Compound  Space group  Case  Method  Remark  Result
α-GaN  -  H in an interstitial position, charge -1, C3v symmetry, local vibrational mode: the highest of 2, 2-fold degenerate  r²SCAN  -  harmonic wavenumber ν̃ 1462 1/cm; harmonic vibrational frequency ω calculated with the smaller number of displacements used for comparing DFT functionals 1469 1/cm; harmonic wavenumber with deuterium substituted for the hydrogen atom of the defect 1059 1/cm
TiC  Fm-3m, cubic  W atom occupying a Ti lattice site  r²SCAN  -  net Bader charge of tungsten 1.87 e; W site moment, m(W) 0.0 μ_B; relaxation volume ΔV<sub>rel</sub> -0.3 Å³; minimum W-C distance 2.15 Å
gas-phase dissociation TiCp(NH2)3 → Ti(NH2)3 + Cp  -  -  B2GP-PLYP-D3(BJ)//ωB97X-D3(BJ)  not checked against measurements  ΔE<sub>diss</sub>(0 K) 3.58 eV
bare W(110)  -  bis(cyclopentadienyl)dimethylhafnium adsorbed on a full inhibitor layer of bis(dimethylamino)dimethylsilane (bound by SiMe2(NMe2)2 → SiC4H12N* + C2H6N*; 1.3 per nm²), less one molecule per cell,, 1.48 nm² cell  r2SCAN+rVV10  -  closest approach of the molecule's C to any surface W atom 2.16 Å; height of the precursor Hf atom above the topmost heavy atom of the undisturbed layer 0.7 Å; net QTAIM (Bader) charge of the adsorbed species -1.04 e
cubic In<sub>2</sub>O<sub>3</sub>  -  interstitial O complexed with interstitial O, charge +1, spin 1/2, about C1 symmetry, nucleus: In with 6 O at 2.13 to 2.24 Å, 4.89 Å from the atom with the most spin  PBEsol on HSE06 geometries  -  C<sub>Q</sub>(¹¹⁵In) -79.6 MHz; spin density integrated over the atom's Voronoi cell 0.001 electrons
N2O adsorbed on α-cristobalite SiO2(101) with 2.4 OSiMe3 and 2.4 OH per nm²  -  coverage 0.61 per nm², intact  r2SCAN+rVV10  one of several forms of this termination; at best metastable, as a reacted form is lower in r2SCAN+rVV10  closest H···N hydrogen-bonding contact, surface O-H as donor 2.10 Å; largest change in d(N–O) from the free to the adsorbed molecule -0.003 Å; largest change in N–N bond distance upon adsorption -0.003 Å
amorphous Ga<sub>2</sub>O<sub>3</sub> (a-Ga<sub>2</sub>O<sub>3</sub>)  -  19 O atoms (those within 4 Å of the defect) at an O vacancy holding two H (charge 0; as two H on metals; the missing O was bonded to 3 Ga; nearest metals Ga at 1.8 Å, Ga at 1.8 Å, Ga at 2.5 Å, Ga at 3.1 Å and Ga at 3.5 Å)  r²SCAN  not checked against measurements; a learned potential made the glass  mean O 1s ΔBE (initial state, same atoms, defective minus defect-free) 0.06 eV
m-ZrO<sub>2</sub>(-111) hydroxylated with 4.5 bridging OH nm⁻²  -  reaction [C6H6N]* + MoCl5 → Cl* + [C6H6N]MoCl4* at a full inhibitor layer of aniline (bound by aniline + OH* → C6H6N* + H2O; 2.3 per nm²), A = 1.33 nm², P = 10 Pa  transition-state theory on optB88-vdW//r2SCAN+rVV10  not checked against measurements; from a constrained structure, not a true saddle; in the adsorbed product the ligand only bridges to the surface; the product can fall back, so it assumes a further step that takes 1 s; with estimated vibrations  log10 of the net rate per site in s⁻¹ at 250 °C, ignoring competing reactions -0.4; log10 of the net rate per site in s⁻¹ at 400 °C, ignoring competing reactions -0.7; log10 of the net rate per site in s⁻¹ at 550 °C, ignoring competing reactions -2.8
wurtzite AlN with 8.33% Mg and 8.33% Si on the cation sublattice  -  (0001) film, ε<sub>xx</sub> = ε<sub>yy</sub> = +3%, single SQS cell (Al<sub>40</sub>Mg<sub>4</sub>Si<sub>4</sub>N<sub>48</sub>), single ferroelectric domain  r2SCAN+rVV10  -  e33 (clamped-ion) -0.26 C m⁻²; piezoelectric tensor component e33, internal-displacement contribution 2.41 C m⁻²; C33 (clamped-ion) 413 GPa
*TiCl<sub>4</sub> + *AlI<sub>2</sub> → *AlClI<sub>2</sub> + *TiCl<sub>3</sub> on Al-terminated Al<sub>3</sub>Ti(110)  -  -  harmonic transition-state theory on r2SCAN+rVV10//rev-vdW-DF2  the same calculation in rev-vdW-DF2 missed its lab check on barriers; may include the slab's own magnetism; the saddle has no imaginary mode on a rigid slab; the program warned about an electronic state  log10(k<sub>rev</sub>/s⁻¹) at 300 °C, per site at unit coverages 10.5
dissociative electron attachment to gas-phase AsOF<sub>3</sub> yielding O⁻ and AsF<sub>3</sub>  -  -  PBE0-D3(BJ)//ωB97X-D3(BJ)  not checked against measurements  0 K thermochemical threshold energy 1.30 eV
amorphous Si<sub>3</sub>N<sub>4</sub> with 4.3×10¹⁴ cm⁻² NH<sub>2</sub> and 4.3×10¹⁴ cm⁻² NH  -  reaction N-H* + Ru(tmm)(CO)3 → N-Ru(CO)3(tmm·H)* (Ru(tmm)(CO)3 = tricarbonyl(trimethylenemethane)ruthenium) at a full inhibitor layer of 2,2,6,6-tetramethyl-3,5-heptanedione (enol) (bound by Hthd + NH2* → C11H19O2* + NH3; 1.7 per nm²), A = 1.16 nm², P = 10 Pa  transition-state theory on r2SCAN+rVV10  not checked against measurements; from a constrained structure, not a true saddle; its edge-sharing tetrahedra may be unusually reactive; one patch of a glass that a learned potential made; the final products' energy is unknown; the slab has a lower form; with estimated vibrations  log10 of the net rate per site in s⁻¹ at 150 °C, ignoring competing reactions -46.7; log10 of the net rate per site in s⁻¹ at 250 °C, ignoring competing reactions -37.8; log10 of the net rate per site in s⁻¹ at 350 °C, ignoring competing reactions -31.8